## FeB-type TiSi(100) surface (space group Pnma), 16.3 Å slab
DFT-PBE results
surface energy: 2.34 J/m²